Simulation summary

Crystal & Symmetry & Case & Functional & Remark & γ$_{surf}$ [J/m^2] \\
\hline
NdZnAsO & P4/nmm & (101) surface & r2SCAN+rVV10 & - & 1.11 \\
Cu$_{2}$SnSeS$_{2}$ & Cmc2$_{1}$ & (001) facet & r2SCAN+rVV10 & - & 0.46 \\
α-AgSbS$_{2}$ & C2/c & (110) facet & r2SCAN+rVV10 & - & 0.47 \\
Pb$_{7}$Bi$_{4}$Se$_{13}$ (lead bismuth selenide) & C2/m & (101) facet & r2SCAN+rVV10 & - & 0.47 \\
Hf5Co & Cmcm & (101) surface, no spin & DFT (r2SCAN) & - & 1.79 \\
Sm-Mg-Al compound Sm$_{3}$Mg$_{2}$Al & P4/mmm & (100) facet & DFT (r2SCAN) & - & 1.11 \\
Ti3Be2Si3 & Cmcm & (130) surface & DFT (r2SCAN) & - & 1.92 \\
Sr$_{3}$SiO$_{5}$ & I4/mcm & (112) facet & DFT (r2SCAN) & - & 1.05 \\
Ti$_{8}$C$_{5}$ (titanium carbide) & R$\bar{3}$m & (0001) facet & DFT (r2SCAN) & - & 2.59 \\
Hf-Cu-Ga compound HfCuGa & P6$_{3}$mc & (0001) facet & DFT (r2SCAN) & - & 2.14 \\
Ca2Pt2Ge & Fdd2 & (011) surface & DFT (r2SCAN) & - & 1.02 \\
Al11O15N & Cm & (001) surface & r2SCAN+rVV10 & may be polar & 1.48 \\
W3Co3N & Fd-3m & (111) surface & DFT (r2SCAN) & - & 2.68 \\
Rb2Pb2O3 & I213 & (110) surface & r2SCAN+rVV10 & may be polar & 0.58 \\
K$_{2}$MoS$_{4}$ (potassium molybdenum sulfide) & Pnma & (111) facet & r2SCAN+rVV10 & - & 0.27 \\
Nb-Au compound NbAu & P4/nmm & (001) facet & DFT (r2SCAN) & - & 1.65 \\
RbK2Ag3Sb2 & R-3m & (0001) surface & r2SCAN+rVV10 & - & 0.33 \\
AgZn$_{2}$GaSe$_{4}$ (silver zinc gallium selenide) & I$\bar{4}$2m & (001) facet & DFT (r2SCAN) & - & 0.46 \\
Pr$_{5}$Co$_{19}$B$_{6}$ (praseodymium cobalt boride) & P6/mmm & (10$\bar{1}$0) facet & DFT (r2SCAN) & - & 1.96 \\
TiVP (titanium vanadium phosphide) & Pnma & (001) facet & r2SCAN+rVV10 & - & 2.82 \\
Fe-Ir compound Fe$_{7}$Ir & Im$\bar{3}$m & (321) facet & DFT (r2SCAN) & - & 2.67 \\
MgScAlO4 & R3m & (10-14) surface & DFT (r2SCAN) & may be polar & 1.66 \\
V8MoCr2 & C2/m & (001) surface & DFT (r2SCAN) & - & 2.74 \\
TaMoN (tantalum molybdenum nitride) & P4/nmm & (001) facet & DFT (r2SCAN) & - & 1.43 \\